{"compound": "P63/mmc PdTe(0001) on R-3 NiTiO3(0001)", "method": "r2SCAN+rVV10", "shortest distance across [Å]": 2.22, "interface dipole [eV]": 0.12}
{"compound": "Fm-3m LuS(100)/Pnma BaCu2S2(100)", "method": "r2SCAN+rVV10", "shortest distance across [Å]": 2.36, "interface dipole [eV]": -1.35}
{"compound": "ReO3 on AlGaSb2(001)", "method": "r²SCAN", "interface energy [J/m²]": -2.64}
{"compound": "bilayer HfSiTe", "method": "r2SCAN+rVV10", "remark": "this method failed a lab check: work of separation", "work of separation [J/m²]": 0.438}
{"compound": "β-AlGaO3–β-(Al0.625Ga0.375)2O3 heterointerface on β-(Al0.625Ga0.375)2O3(−201)", "method": "a dielectric-dependent hybrid + SOC", "electron barrier from the first layer into the second [eV]": 0.219, "theoretical first layer's gap [eV]": 6.386, "theoretical second layer's gap [eV]": 6.704}
{"compound": "Fm-3m Ir(111)/P63mc CdS(10-10)", "method": "r2SCAN+rVV10 with HSE06 band edges", "remark": "this method failed a lab check: a barrier's change between two metals on one substrate", "electron barrier [eV]": 0.29, "hole barrier [eV]": 1.90}
{"compound": "Pnma Sr3GeO(010)/P21 HfZrO4(001) [ferroelectric hafnia (100)] junction", "method": "r2SCAN+rVV10 with HSE06 band edges", "valence offset (film less substrate) [eV]": 5.26, "conduction offset (film less substrate) [eV]": 0.19}
{"compound": "Zr2Ga on BAs(001)", "method": "r2SCAN with HSE06 band edges", "remark": "this method failed its lab check", "electron barrier [eV]": 1.30, "hole barrier [eV]": 0.46}
{"compound": "I4/mcm CuAl2(110)/Fm-3m K2Te(111)", "method": "r2SCAN+rVV10 with HSE06 band edges", "remark": "this method failed a lab check: a barrier's change between two metals on one substrate", "electron barrier [eV]": 1.35, "hole barrier [eV]": 1.43}
{"compound": "BaSi on Si(001), with segregated Ga", "method": "r²SCAN", "interface energy [J/m²]": 0.36}
{"compound": "Pm-3m SrHg(110)/Cc Cu2SnS3(010)", "method": "r2SCAN+rVV10", "remark": "this method failed a lab check: work of separation", "work of separation [J/m²]": 1.98}
{"compound": "Zn0.6875Cd0.3125S0.75Se0.25–GaAsSb (18.75% Sb) heterointerface on GaAs(110)", "method": "HSE06 + SOC", "hole barrier from the first layer into the second [eV]": -1.622, "theoretical first layer's gap [eV]": 2.415, "theoretical second layer's gap [eV]": 1.042}